Computed values

r²SCAN+rVV10 predicts that C12H7FO3 in P-1 has a hole effective mass at 2° from the a axis of 2.1 m₀ and a mh* (6° from b) of 11 m₀.
r²SCAN gives Na3Al2(PO4)2F3 in Cmc21 a hole effective mass along c of 1.8 m₀ and a b-axis hole effective mass of 1.9 m₀.
r²SCAN+rVV10 predicts that SrLaAuTe3 in Cmcm has a hole effective mass along the a axis of 0.35 m₀, a hole effective mass along c of 0.79 m₀ and a b-axis hole effective mass of 1.3 m₀.
r²SCAN+rVV10 gives Cs3GaSe3 in P21/c a hole effective mass along c of 2.7 m₀, a hole effective mass perpendicular to the bc plane of 22 m₀ and a b-axis hole effective mass of 29 m₀.
r²SCAN+rVV10 predicts that BaSr2CaSb2O in I4mm has an ab-plane hole mass of 0.27 m₀ and a hole effective mass along c of 12 m₀.
r²SCAN+rVV10 predicts that KAgCu2Cl4 in I222 has a b-axis hole effective mass of 0.93 m₀, a hole effective mass along the a axis of 1.4 m₀ and a hole effective mass along c of 1.8 m₀.
r²SCAN gives NaScSi2O6 pyroxene a b-axis hole effective mass of 1.8 m₀, a hole mass along an axis tilted 22° from [10−1] of 1.9 m₀ and a hole mass along an axis tilted 12° from [101] of 5.6 m₀.
r²SCAN+rVV10 predicts that Ba5PtAs2O in Cmc21 has a hole effective mass along c of 0.66 m₀, a b-axis hole effective mass of 0.90 m₀ and a hole effective mass along the a axis of 0.97 m₀.
r²SCAN gives RaBi2O6 in P-31m an ab-plane hole mass of 3.4 m₀ and a hole effective mass along c of 2.7 m₀.
r²SCAN predicts that KCa2Ta3O10 in P4/mmm has an ab-plane hole mass of 2.3 m₀.
r²SCAN predicts that Rb2BrClF8 in Immm has a hole effective mass along the a axis of 3.7 m₀ and a b-axis hole effective mass of 5.0 m₀.
r²SCAN gives RbKHF in R3m an ab-plane hole mass of 3.7 m₀.
r²SCAN predicts that AgScSeS in Cm has a b-axis hole effective mass of 0.20 m₀, a hole mass along an axis tilted 4° from [101] of 0.47 m₀ and a hole mass along an axis tilted 4° from [10−1] of 1.2 m₀.
r²SCAN predicts that magnesium monosulfide in P63mc has an ab-plane hole mass of 3.3 m₀ and a hole effective mass along c of 1.5 m₀.
r²SCAN+rVV10 predicts that KPbAcO3 in P21/m has a m*h (∥ [10−1]) of 1.6 m₀, a b-axis hole effective mass of 3.8 m₀ and a hole mass along an axis tilted 13° from [101] of 4.5 m₀.
r²SCAN+rVV10 predicts that Ta3TeIBr6 in P3m1 has an ab-plane hole mass of 8.0 m₀ and a hole effective mass along c of 5.1 m₀.
r²SCAN+rVV10 predicts that C8H3BrO4Zn in P21/c has a hole effective mass mh* at 3° from the (100) normal of 1.5 m₀, a b-axis hole effective mass of 8.2 m₀ and a hole eff. mass (3° from c) of 16 m₀.
r²SCAN+rVV10 gives BaCuScTe3 in P21/m a b-axis hole effective mass of 0.25 m₀, a hole mass along an axis tilted 12° from [101] of 0.90 m₀ and a hole mass along an axis tilted 8° from [10−1] of 3.6 m₀.
r²SCAN predicts that CsNa2Cu3As2 in R-3m has an ab-plane hole mass of 0.36 m₀ and a hole effective mass along c of 1.6 m₀.
r²SCAN gives SrCaS6 in C2 a hole mass along an axis tilted 13° from [10−1] of 0.63 m₀, a b-axis hole effective mass of 0.92 m₀ and a hole mass along an axis tilted 5° from [101] of 0.95 m₀.
r²SCAN gives Rb2CaCd2O4 in C2/m a hole mass along an axis tilted 2° from [10−1] of 2.2 m₀, a b-axis hole effective mass of 3.3 m₀ and an effective mass of holes at 22° to the ab-plane normal of 6.1 m₀.
r²SCAN+rVV10 gives InPuCl5 in C2/c an effective mass of holes at 3° to the ab-plane normal of 2.6 m₀, a hole effective mass at 3° from the a axis of 7.0 m₀ and a b-axis hole effective mass of 8.2 m₀.
r²SCAN gives ZnTaNbO6 in P21212 a hole effective mass along the a axis of 1.5 m₀, a b-axis hole effective mass of 4.0 m₀ and a hole effective mass along c of 11 m₀.
r²SCAN+rVV10 gives C13H18O3 in P21 a hole effective mass along the a axis of 6.3 m₀ and a b-axis hole effective mass of 11 m₀.